Calculated properties

Compound, Symmetry, Method, Remark, Result
LiCu3Ga4S8, P-4, r2SCAN meta-GGA, the crystal is unstable, energy given off on taking up O2 4.47 eV per molecule
SbAsS₃, P2₁/c, r2SCAN meta-GGA, the crystal is unstable, energy given off on taking up O2 3.83 eV per molecule
Cu₃NbTe₄, P3m1, r2SCAN+rVV10, the crystal is unstable, energy given off on taking up O2 7.99 eV per molecule
RbPoO₃, Pm-3m, r2SCAN meta-GGA, -, energy given off on taking up O2 0.01 eV per molecule; mass that the first step takes up as O2 14.0 %
gamma-GaSe, R3m, r2SCAN+rVV10, -, energy given off on taking up O2 6.38 eV per molecule; mass that the first step takes up as O2 5.4 %
copper(II) selenide, P2₁/c, r2SCAN+rVV10, the crystal is unstable, energy given off on taking up O2 3.41 eV per molecule